{"compound": "vacuum-separated HfO2 (100) slab containing 2 cation planes and constructed from the non-centrosymmetric orthorhombic structure (space group Pca2_1)", "system": "bulk P ∥ c, clean slab", "method": "PBEsol on r²SCAN+rVV10 geometries", "remark": "not checked against measurements", "E_rel of the parent crystal (reference: bulk monoclinic P21/c) [meV per cation]": 60.0}
{"compound": "vacuum-separated Hf0.5Zr0.5O2 (111) slab containing 5 cation planes and constructed from the non-centrosymmetric orthorhombic structure (space group Pca2_1)", "system": "polar axis c, Hf and Zr in alternate planes, with 1 × (O²⁻ added on the positive face and O²⁻ taken off on the negative face) per 45 Å² cell", "method": "LDA on r²SCAN+rVV10 geometries", "remark": "not checked against measurements", "E_rel of the parent crystal (reference: bulk monoclinic P21/c) [meV per cation]": 43.3}
{"compound": "cubic-derived (Fm-3m) ZrO2 (100) film with 8 layers of metal ions and vacuum on both sides", "system": "clean surface, symmetry-constrained", "method": "LDA on r²SCAN+rVV10 geometries", "remark": "not checked against measurements", "E_rel of the parent crystal (reference: bulk monoclinic P21/c) [meV per cation]": 94.9}